Calculated properties

CCSD(T)//ωB97X-D3(BJ) predicts that the gas-phase dissociative electron attachment e⁻ + Mg(SiMe3)Cl → MgCl⁻ + SiMe3 (remark: not checked against measurements) has a thermodynamic energy threshold E$_{thr}$ at 0 K of 0.90 eV.
ωB97M-V//ωB97X-D3(BJ) predicts that the gas-phase dissociative ionization e⁻ + Ta(NMe2)3 → Ta(NMe2)2 + NMe2⁺ (rearranged) + 2 e⁻ (remark: not checked against measurements) has a thermodynamic energy threshold E$_{thr}$ at 0 K of 9.43 eV.
ωB97M-V//ωB97X-D3(BJ) predicts that the dissociative electron attachment channel of gaseous Sb(tBu)Cl$_2$ that releases the tert-butyl anion and leaves neutral SbCl$_2$ (remark: not checked against measurements) has a thermodynamic energy threshold E$_{thr}$ at 0 K of 2.38 eV.
CCSD(T)//ωB97X-D3(BJ) gives the gas-phase dissociative ionization e⁻ + ZrCl4(NCMe) → ZrCl4⁺ + MeCN + 2 e⁻ (NCMe: acetonitrile) (remark: not checked against measurements) a thermodynamic energy threshold E$_{thr}$ at 0 K of 12.12 eV.
CCSD(T)//ωB97X-D3(BJ) predicts that the gas-phase dissociative ionization e⁻ + Si(iBu)F3 → Si(iBu)F2⁺ + F + 2 e⁻ (remark: not checked against measurements) has a thermodynamic energy threshold E$_{thr}$ at 0 K of 14.17 eV.
ωB97M-V//ωB97X-D3(BJ) gives the gas-phase dissociative ionization e⁻ + Rh(NMe2) → Rh + NMe2⁺ (rearranged) + 2 e⁻ (remark: not checked against measurements; a ground state's spin is unsure; an atom's spin-orbit lowering may be too small) a thermodynamic energy threshold E$_{thr}$ at 0 K of 8.06 eV.
r²SCAN-D4//ωB97X-D3(BJ) predicts that the gas-phase dissociative ionization e⁻ + MgCp2(NH3) → MgCp2 + NH3⁺ + 2 e⁻ (remark: not checked against measurements) has a thermodynamic energy threshold E$_{thr}$ at 0 K of 10.29 eV.
ωB97M-V//ωB97X-D3(BJ) predicts that the gas-phase dissociative electron attachment e⁻ + Nb(SiMe3)F4 → Nb(SiMe3)F3⁻ + F (remark: not checked against measurements) has a thermodynamic energy threshold E$_{thr}$ at 0 K of 3.86 eV.
r²SCAN-D4//ωB97X-D3(BJ) predicts that the gas-phase dissociative electron attachment e⁻ + S(OtBu)2 → S(OtBu)⁻ + OtBu (remark: not checked against measurements) has a thermodynamic energy threshold E$_{thr}$ at 0 K of 1.09 eV.
CCSD(T)//ωB97X-D3(BJ) gives the gas-phase ion-pair formation e⁻ + AlMe3(thf) → AlMe2(thf)⁺ + CH3⁻ + e⁻ (thf: tetrahydrofuran) (remark: not checked against measurements) a thermodynamic energy threshold E$_{thr}$ at 0 K of 8.12 eV.
PBE0-D3(BJ)//ωB97X-D3(BJ) predicts that the gas-phase dissociative ionization e⁻ + Mo(C2Me2)(CO)5 → Mo(CO)5⁺ + MeC≡CMe + 2 e⁻ (C2Me2: 2-butyne) (remark: not checked against measurements) has a thermodynamic energy threshold E$_{thr}$ at 0 K of 9.40 eV.
r²SCAN-D4//ωB97X-D3(BJ) predicts that the gas-phase dissociative ionization e⁻ + Pd(NH2)(hfac) → Pd(hfac) + NH2⁺ + 2 e⁻ (hfac: hexafluoroacetylacetonato) (remark: not checked against measurements) has a thermodynamic energy threshold E$_{thr}$ at 0 K of 13.33 eV.
B2GP-PLYP-D3(BJ)//ωB97X-D3(BJ) predicts that the gas-phase dissociative ionization e⁻ + SiH3(NMe2) → SiH3 + NMe2⁺ (rearranged) + 2 e⁻ (remark: not checked against measurements) has a thermodynamic energy threshold E$_{thr}$ at 0 K of 9.52 eV.
ωB97M-V//ωB97X-D3(BJ) predicts that the gas-phase dissociative ionization e⁻ + BMe2(SiMe3) → BMe2 + SiMe3⁺ + 2 e⁻ (remark: not checked against measurements) has a thermodynamic energy threshold E$_{thr}$ at 0 K of 9.76 eV.
CCSD(T)//ωB97X-D3(BJ) gives the gas-phase dissociative ionization e⁻ + PMe2(NEtMe) → PMe2 + NEtMe⁺ (rearranged) + 2 e⁻ (remark: not checked against measurements) a thermodynamic energy threshold E$_{thr}$ at 0 K of 8.20 eV.
CCSD(T)//ωB97X-D3(BJ) predicts that the gas-phase dissociative electron attachment e⁻ + AsMe2(OtBu) → AsMe2⁻ + OtBu (remark: not checked against measurements) has a thermodynamic energy threshold E$_{thr}$ at 0 K of 2.53 eV.